DFT results

## orthorhombic Co3Ni2Cu3Al8 (Pmm2), at a pressure of 10 GPa
r²SCAN results
theoretical VBM–CBM gap: 0.00 eV